Calculated properties

With r2SCAN meta-GGA, we obtain for MgBe2Zn2S5 (space group R3m, rhombohedral) ((10-10) plane strained biaxially by -3%, remaining dimensions unchanged) a hole mass (harmonic mean over directions) of 0.560 m_e, an energy relative to the unstrained cell of 21.82 meV/atom and a mean in-plane stress, positive in tension of -6.709 GPa.
With r2SCAN meta-GGA, we obtain for Al3NP2 (space group P3m1, trigonal) a hole mass (harmonic mean over directions) of 0.398 m_e, a shear modulus (Hill average) of 55.16 GPa, a Young's modulus (Hill average) of 141.4 GPa, an elastic constant C11 of 176.7 GPa and an elastic constant C12 of 69.60 GPa.
With HLE16, we obtain for lanthanum yttriate (space group Imma, orthorhombic) ((100) plane strained biaxially by +2%, remaining dimensions unchanged) a hole mass (harmonic mean over directions) of 1.654 m_e.
Calculations on ilmenite-type zinc metasilicate (+2.4% uniaxial strain parallel to [0001]) with r2SCAN meta-GGA (remark: doubtful) yield a hole mass (harmonic mean over directions) of 2.594 m_e.